| Compound | Space group | Functional | Remark | Result |
|---|---|---|---|---|
| cubic Ba2 Ir1 Ni1 O6 | Fm-3m | r2SCAN+U shifted to the HSE06 gap | - | direct absorption at 589 nm 3.7 per μm; efficiency of an ideal solar cell 0.5 μm thick by direct absorption 20.0 % |
| tetragonal In1 Ru5 Ti4 | P4/mmm | DFT (r2SCAN) | metallic, and in good metals electrons carry most of the heat | bulk over shear modulus 2.00; longitudinal sound speed 6.32 km/s; transverse sound speed 3.46 km/s; mean sound speed 3.86 km/s; Debye temperature 468 K; minimum lattice thermal conductivity 1.2 W/(m K) |
| elpasolite Cs2NaCeCl6 | - | r2SCAN+U | - | bulk over shear modulus 1.86; longitudinal sound speed 3.28 km/s; transverse sound speed 1.84 km/s; mean sound speed 2.04 km/s; Debye temperature 190 K; minimum lattice thermal conductivity 0.38 W/(m K) |
| BaPdAs | P-6m2 | r2SCAN+rVV10 | - | elastic constant (C11) 121 GPa; elastic constant (C12) 73.5 GPa; elastic constant (C13) 36.5 GPa; elastic constant (C33) 96.3 GPa; elastic constant (C44) 26.7 GPa |
| CuNb2O6 | Pbcn | DFT (r2SCAN) | - | mean Bader basin volume (Cu) 9.2 Å³; mean Bader basin volume (Nb) 9.2 Å³; mean Bader basin volume (O) 12.3 Å³ |
| tetragonal Mg2 Y1 Zn2 | I4/mmm | DFT (r2SCAN) | - | mean Bader charge (Y) 1.62 e; mean Bader charge (Mg) 1.34 e; mean Bader charge (Zn) -2.15 e |
| tetragonal Ga1 Y2 Zn1 | P4/mmm | DFT (r2SCAN) | - | unscreened plasma energy of free electrons 4.14 eV; lowest plasmon 13.31 eV; sunlight absorbed by an opaque piece 45 %; daylight through a 10 nm film 19 %; width of hyperbolic range 0.00 eV; mean interband ε2 from 800 to 2500 nm 14 |
| monoclinic Ba1 Cu2 O10 Pt1 Sr2 Y2 | Cm | DFT (r2SCAN) | - | shear modulus 51.2 GPa; Young's modulus 134 GPa; Poisson ratio 0.31; density 6.52 g/cm³; hydrostatic bulk modulus 110 GPa; universal anisotropy index 0.69 |
| trigonal Cl6 In1 La1 Pb1 | P-31c | hybrid DFT (HSE06) | - | calculated band gap 4.32 eV |
| tetragonal Ca1 O4 Ti2 | I41/a | r2SCAN+U | - | mean electron mass 2.40 m_e |
| Th3P4-type Ce3S4 | - | DFT (r2SCAN) | - | mean Bader charge (Ce) 1.76 e; mean Bader charge (S) -1.32 e |
| La2Co3CuAs4 | P-4m2 | DFT (r2SCAN) | - | field gradient Vzz (La) -1.38 ×10²¹ V/m²; field gradient's asymmetry (La) 0.29; quadrupole coupling size (La) 6.87 MHz; highest NQR line (La) 1.46 MHz; field gradient Vzz (Cu) -0.47 ×10²¹ V/m²; field gradient's asymmetry (Cu) 0.00 |
| trigonal Co2 La3 O9 Sc1 | P-3m1 | r2SCAN+U | - | elastic constant (C11) 355 GPa; elastic constant (C12) 118 GPa; elastic constant (C13) 125 GPa; elastic constant (C33) 304 GPa; elastic constant (C44) 137 GPa; elastic constant (C14) -24.4 GPa |
| cubic B1 Hf1 Rh3 | Pm-3m | DFT (r2SCAN) | - | permittivity at 633 nm (ε1) 8.3; permittivity at 633 nm (ε2) 15 |
| Ca2PdAl12 | P4/nbm | DFT (r2SCAN) | - | states at the Fermi level 0.30 per eV per atom |
| rhombohedral Au2 In2 Pd1 | R-3m | DFT (r2SCAN) | - | mean Bader basin volume (Pd) 18.2 Å³; mean Bader basin volume (Au) 20.5 Å³; mean Bader basin volume (In) 16.4 Å³ |
| IrF4 | Fdd2 | DFT (r2SCAN) | - | mean Bader charge (Ir) 2.17 e; mean Bader charge (F) -0.54 e |
| orthorhombic As1 Cr1 O4 | Cmcm | hybrid DFT (HSE06) | - | calculated band gap 3.96 eV |
| monoclinic Co1 Nd2 O6 Pt1 | P21/c | r2SCAN+U | - | energy of formation -2.44 eV/atom |
| tetragonal Al3 Cr1 Pd12 | P4/mmm | DFT (r2SCAN) | - | field gradient Vzz (Cr) 0.92 ×10²¹ V/m²; field gradient's asymmetry (Cr) 0.00; quadrupole coupling size (Cr) 3.33 MHz; highest NQR line (Cr) 1.66 MHz |
| monoclinic Na3 S6 U1 V2 | C2/m | DFT (r2SCAN) | - | electron density of states mass 6.0 m_e; effective density of conduction states at 300 K 3.7e+20 per cm³; distance to the next conduction band of its spin 0.00 eV; distance to the conduction bottom of the other spin 0.59 eV; hole mass 3.2 m_e; hole density of states mass 4.5 m_e |
| monoclinic C6H14N8O10S | C2/c | r2SCAN+rVV10 shifted to the HSE06 gap | - | refractive index at 589 nm (nearly perpendicular to the bc plane) 1.57; refractive index at 589 nm (along b) 1.71; refractive index at 589 nm (at 4° from c) 1.83 |
| monoclinic Cu2 Pd8 Te1 | C2/m | DFT (r2SCAN) | - | states at the Fermi level per eV per atom of its element (Pd 4d) 0.49; states at the Fermi level per eV per atom of its element (Cu 3d) 0.19; states at the Fermi level per eV per atom of its element (Te 5s) 0.10; states at the Fermi level per eV per atom of its element (Te 5p) 0.45 |
| tetragonal Cr4 Mo1 W5 | P4/mmm | DFT (r2SCAN) | - | interband ε2 (0.5 eV) 42; interband ε2 (0.75 eV) 60; interband ε2 (1 eV) 78; interband ε2 (1.25 eV) 50; interband ε2 (1.5 eV) 34; interband ε2 (2 eV) 28 |
| tetragonal Ba1 Ir2 Si2 | I4/mmm | DFT (r2SCAN) | - | field gradient Vzz (Ba) -12.1 ×10²¹ V/m²; field gradient's asymmetry (Ba) 0.00; quadrupole coupling size (Ba) 68.8 MHz; highest NQR line (Ba) 34.4 MHz; field gradient Vzz (Si) 1.48 ×10²¹ V/m²; field gradient's asymmetry (Si) 0.00 |
| hexagonal Hf4 In3 | P6/mmm | DFT (r2SCAN) | - | nearest neighbours (Hf–Hf) 2.60 Å; nearest neighbours (In–In) 2.81 Å; nearest neighbours (Hf–In) 3.16 Å |
| La2Pd3AgZn4 | P-4m2 | DFT (r2SCAN) | - | states at the Fermi level per eV per atom of its element (La 5d) 0.99; states at the Fermi level per eV per atom of its element (La 4f) 0.11; states at the Fermi level per eV per atom of its element (Pd 4d) 0.17; states at the Fermi level per eV per atom of its element (Ag 4d) 0.059; states at the Fermi level per eV per atom of its element (Zn 3d) 0.008 |
| orthorhombic Dy1 O8 Rb1 S2 | Pnna | DFT (r2SCAN) | - | electron mass (along a) 1.2 m_e; electron mass (along c) 7.9 m_e; electron mass (along b) 20 m_e |
| PuPd2Si2 | I4/mmm | DFT (r2SCAN) | - | states at the Fermi level 0.85 per eV per atom |
| trigonal Ba7 Cu3 H17 | P31c | DFT (r2SCAN) | - | energy above hull 1 meV/atom; cohesive energy 2.95 eV/atom; density 4.34 g/cm³ |
| trigonal Cl6 In1 Np1 Sn1 | P-31c | r2SCAN+rVV10 | - | magnetisation 0.16 T |
| monoclinic F2 I2 O6 Ti1 | P21 | r2SCAN+rVV10 | - | field gradient Vzz (Ti) -1.93 ×10²¹ V/m²; field gradient's asymmetry (Ti) 0.95; quadrupole coupling size (Ti) 11.6 MHz; highest NQR line (Ti) 2.24 MHz |